BeIn2S4 in I-42m by r2SCAN → distance to the next valence band 0.00 eV
Eu2Te4O11 in C2/c by r2SCAN → mean Bader charge (Eu) 2.20 e, mean Bader charge (Te) 2.35 e, mean Bader charge (O) -1.25 e
C$_{11}$H$_{11}$ClN$_4$O$_2$ in Cc by r²SCAN+rVV10 shifted to the HSE06 gap → refractive index at 589 nm (at 36° from a) 1.63, refractive index at 589 nm (at 23° from c) 1.91, refractive index at 589 nm (along b) 2.01
Al$_5$CuTe$_8$ in P$\bar{4}$2m by r²SCAN+rVV10 shifted to the HSE06 gap → theoretical onset above band gap 0.48 eV, onset of direct absorption at 10 per μm 2.91 eV, direct absorption at 589 nm 1.1 per μm, efficiency of an ideal solar cell 0.5 μm thick by direct absorption 16.8 %
ScMnKF$_6$ in P$\bar{3}$1c by r²SCAN+U → field gradient Vzz (K) -0.43 ×10²¹ V/m², field gradient's asymmetry (K) 0.00, quadrupole coupling size (K) 0.628 MHz, highest NQR line (K) 0.314 MHz, field gradient Vzz (Mn) 1.95 ×10²¹ V/m², field gradient's asymmetry (Mn) 0.00
Ga$_2$RuCo in P4/mmm by r2SCAN → electrons per atom (filled shells, Ga 4p) 2.2, band centre from the Fermi level (filled shells, Ga 4p) -4.30 eV
Tb2Ru2O7 in Fd-3m by r2SCAN → electrons per atom (filled shells, Tb 5d) 1.2, band centre from the valence band top (filled shells, Tb 5d) -4.71 eV, electrons per atom (filled shells, Ru 4d) 5.9, band centre from the valence band top (filled shells, Ru 4d) -3.59 eV, electrons per atom (filled shells, O 2p) 4.9, band centre from the valence band top (filled shells, O 2p) -4.28 eV
Pd$_6$ZrSc in P4/mmm by r2SCAN → bulk modulus 173 GPa
BiLuO$_3$ in C2/c by r2SCAN → hole mass (at 14° from the normal to the bc plane) 3.0 m_e, hole mass (at 14° from c) 6.5 m_e, hole mass (along b) 9.6 m_e
Zr4Au3In in P4/mmm by r2SCAN → colour CIELAB (L*) 72, colour CIELAB (a*) 2, colour CIELAB (b*) 0.00, colour CIELAB (C*) 2
Al$_{12}$Mo in Im$\bar{3}$ by r2SCAN → mean Bader charge (Mo) -3.89 e, mean Bader charge (Al) 0.32 e
InNbTi$_3$ in Cmcm by r2SCAN → electrons per atom (filled shells, In 5p) 2.6, band centre from the Fermi level (filled shells, In 5p) -2.69 eV
GaMg$_4$Y$_5$ in P4/mmm by r2SCAN → theoretical band gap 0.00 eV
CuIr$_3$Y$_2$ in R$\bar{3}$m by r2SCAN → states at Fermi level with spin-orbit coupling 0.76 per eV per atom, cohesive energy with spin-orbit coupling 5.93 eV/atom
Pr(SO4)(OH) in P21/c by HSE06 (remark: 4f levels left out) → theoretical least direct gap 7.55 eV
TcRb$_2$I$_2$Br$_4$ in C2/m by r²SCAN+rVV10 → electron density of states mass 4.5 m_e, effective density of conduction states at 300 K 2.4e+20 per cm³, distance to the next conduction band of its spin 0.00 eV, hole mass 1.3 m_e, hole density of states mass 3.3 m_e, effective density of valence states at 300 K 1.5e+20 per cm³